Calculated properties

Within PBEsol, MoWO6 in Amm2 (+1.6% biaxial strain in the (001) plane) is found to have a maximum distance from Mo to its first-shell neighbors of 1.908 Å and an out-of-plane strain normal to (001) of -1.485 %.